When Rh at the Hf position (Rh_Hf) in ordered Hf₀.₅Zr₀.₅O₂ [Pc] (net spin 1 μB at charge -4 and 0 μB at charge -5, in a metastable form at charge -4) is calculated with hybrid DFT (HSE06) (remark: it has rearranged away from the named sites; one charge is never the lowest (negative U); such values missed their lab check), the relaxation energy (charge -4, from the geometry of charge -5) is 1.13 eV, the Huang Rhys factor (charge -4, from the geometry of charge -5) is 36, the effective phonon energy (charge -4, along the -4/-5 configuration coordinate) is 26 meV, the relaxation energy (charge -5, from the geometry of charge -4) is 1.26 eV, the Huang Rhys factor (charge -5, from the geometry of charge -4) is 38 and the effective phonon energy (charge -5, along the -4/-5 configuration coordinate) is 28 meV.